Formula; Symmetry; Functional; Result
MgSrK₂Cl₆; P2₁/c; r2SCAN+rVV10; "n(K 3p) per atom summed over filled states 6.0; mean energy of the filled potassium 3p states measured from the valence band edge -10.90 eV; n(Cl 3p) per atom summed over filled states 5.8; mean energy of the filled chlorine 3p states measured from the valence band edge -0.86 eV"
Zn₂CuBa₂P₃; P6₃/mmc; r2SCAN; "n(P 3p) per atom summed over filled states 4.8; mean energy of the filled phosphorus 3p states measured from the valence band edge -2.96 eV"
Zr₄Sc₅; I4/mmm; r2SCAN; "n(Sc 3d) per atom summed over filled states 1.8; normalized first moment of the occupied Sc 3d projected density of states about EF -1.02 eV; n(Zr 4d) per atom summed over filled states 3.2; normalized first moment of the occupied Zr 4d projected density of states about EF -1.27 eV"
SnZnZr₄C₂; P-6m2; r2SCAN; "n(Sn 5p) per atom summed over filled states 2.8; normalized first moment of the occupied Sn 5p projected density of states about EF -2.89 eV; n(C 2p) per atom summed over filled states 3.3; normalized first moment of the occupied C 2p projected density of states about EF -3.16 eV"
In₃IrZr₁₂; P4/mmm; r2SCAN; "n(In 5p) per atom summed over filled states 2.5; normalized first moment of the occupied In 5p projected density of states about EF -2.27 eV"
La2Pd3Ge3; Pmmn; r2SCAN; "n(Ge 4s) per atom summed over filled states 1.4; normalized first moment of the occupied Ge 4s projected density of states about EF -8.82 eV; n(Ge 4p) per atom summed over filled states 2.9; normalized first moment of the occupied Ge 4p projected density of states about EF -2.84 eV"
InCuSrTe₃; P2₁/m; r2SCAN+rVV10; "n(Cu 3d) per atom summed over filled states 9.8; mean energy of the filled copper 3d states measured from the valence band edge -2.47 eV; n(In 5s) per atom summed over filled states 1.1; mean energy of the filled indium 5s states measured from the valence band edge -6.33 eV; n(In 5p) per atom summed over filled states 1.7; n(Te 5s) per atom summed over filled states 1.8"
GaTi₂Si; Amm2; r2SCAN; "n(Ti 3d) per atom summed over filled states 3.0; normalized first moment of the occupied Ti 3d projected density of states about EF -1.60 eV; n(Ga 4s) per atom summed over filled states 1.1; normalized first moment of the occupied Ga 4s projected density of states about EF -7.06 eV; n(Ga 4p) per atom summed over filled states 2.5; normalized first moment of the occupied Ga 4p projected density of states about EF -3.17 eV"
AuAg₃Te₂; Ibam; r2SCAN+rVV10; "n(Te 5p) per atom summed over filled states 4.7; normalized first moment of the occupied Te 5p projected density of states about EF -2.86 eV"
Ag₅Co₂La₄; P2/m; r2SCAN; "n(La 5d) per atom summed over filled states 2.3; normalized first moment of the occupied La 5d projected density of states about EF -2.01 eV; n(La 4f) per atom summed over filled states 0.2; normalized first moment of the occupied La 4f projected density of states about EF -1.74 eV; n(Co 3d) per atom summed over filled states 7.9; normalized first moment of the occupied Co 3d projected density of states about EF -1.83 eV"
C6H10BaNiO11; Cc; r2SCAN+U+rVV10; "n(C 2p) per atom summed over filled states 2.1; mean energy of the filled carbon 2p states measured from the valence band edge -5.52 eV; n(O 2p) per atom summed over filled states 4.8; mean energy of the filled oxygen 2p states measured from the valence band edge -3.45 eV"
ScRhPdGa; I-4m2; r2SCAN; "n(Sc 3d) per atom summed over filled states 1.8; normalized first moment of the occupied Sc 3d projected density of states about EF -2.88 eV; n(Rh 4d) per atom summed over filled states 8.4; normalized first moment of the occupied Rh 4d projected density of states about EF -2.72 eV; n(Pd 4d) per atom summed over filled states 9.2; normalized first moment of the occupied Pd 4d projected density of states about EF -3.95 eV"
RbCdRhBr6; P312; r2SCAN+rVV10; "n(Br 4p) per atom summed over filled states 5.4; mean energy of the filled bromine 4p states measured from the valence band edge -1.99 eV"
PuCuNaTeSe₂; P2₁/m; r2SCAN+rVV10; "n(Cu 3d) per atom summed over filled states 9.7; normalized first moment of the occupied Cu 3d projected density of states about EF -2.37 eV; n(Pu 6d) per atom summed over filled states 2.4; n(Pu 5f) per atom summed over filled states 5.2; normalized first moment of the occupied Pu 5f projected density of states about EF -1.39 eV; n(Te 5s) per atom summed over filled states 1.8"
Al₅Ti₃; Pmmm; r2SCAN; "n(Ti 3d) per atom summed over filled states 3.0; normalized first moment of the occupied Ti 3d projected density of states about EF -1.52 eV; n(Al 3p) per atom summed over filled states 2.3; normalized first moment of the occupied Al 3p projected density of states about EF -3.48 eV"
Ni₂V₂NbTa; Amm2; r2SCAN; "n(Ta 5d) per atom summed over filled states 4.1; normalized first moment of the occupied Ta 5d projected density of states about EF -2.21 eV; n(Nb 4d) per atom summed over filled states 4.4; normalized first moment of the occupied Nb 4d projected density of states about EF -2.05 eV; n(V 3d) per atom summed over filled states 4.0; normalized first moment of the occupied V 3d projected density of states about EF -1.81 eV"
SnPd₂Er; Fm-3m; r2SCAN; "n(Er 5d) per atom summed over filled states 2.1; normalized first moment of the occupied Er 5d projected density of states about EF -3.02 eV; n(Pd 4d) per atom summed over filled states 9.3; normalized first moment of the occupied Pd 4d projected density of states about EF -3.33 eV; n(Sn 5s) per atom summed over filled states 1.3; normalized first moment of the occupied Sn 5s projected density of states about EF -8.00 eV"
Ba3Sr3Ca2; Immm; r2SCAN; "n(Ba 5p) per atom summed over filled states 6.0; normalized first moment of the occupied Ba 5p projected density of states about EF -14.70 eV"
Ru₃Hf₃Ge₂Si; P-62m; r2SCAN; "n(Hf 5d) per atom summed over filled states 3.0; normalized first moment of the occupied Hf 5d projected density of states about EF -3.12 eV; n(Ru 4d) per atom summed over filled states 7.4; normalized first moment of the occupied Ru 4d projected density of states about EF -2.87 eV; n(Ge 4s) per atom summed over filled states 1.2; normalized first moment of the occupied Ge 4s projected density of states about EF -9.94 eV"
TiGaInF₆; C2; r2SCAN+U; "n(In 5s) per atom summed over filled states 1.8; mean energy of the filled indium 5s states measured from the valence band edge -1.75 eV; n(In 5p) per atom summed over filled states 0.4; mean energy of the filled indium 5p states measured from the valence band edge -3.49 eV; n(Ga 4s) per atom summed over filled states 1.7; mean energy of the filled gallium 4s states measured from the valence band edge -1.73 eV"
Sn₃ZnRu₂Mg₃; P-62m; r2SCAN; "n(Ru 4d) per atom summed over filled states 7.8; normalized first moment of the occupied Ru 4d projected density of states about EF -1.97 eV; n(Zn 3d) per atom summed over filled states 10; normalized first moment of the occupied Zn 3d projected density of states about EF -7.94 eV; n(Sn 5s) per atom summed over filled states 1.5; normalized first moment of the occupied Sn 5s projected density of states about EF -8.01 eV"
C₁₆H₂₂Cl₆F₂N₂Sn; P-1; r2SCAN+rVV10; "n(Sn 5p) per atom summed over filled states 1.1; mean energy of the filled tin 5p states measured from the valence band edge -3.45 eV; n(C 2p) per atom summed over filled states 2.9; mean energy of the filled carbon 2p states measured from the valence band edge -4.52 eV; n(Cl 3p) per atom summed over filled states 5.5; mean energy of the filled chlorine 3p states measured from the valence band edge -1.65 eV"
AgAu6Bi; P4/mmm; r2SCAN; "n(Bi 6p) per atom summed over filled states 3.3; normalized first moment of the occupied Bi 6p projected density of states about EF -4.08 eV"
C6H8N3O9PPb; P-1; r2SCAN+rVV10; "n(H 1s) per atom summed over filled states 0.6; mean energy of the filled hydrogen 1s states measured from the valence band edge -5.63 eV"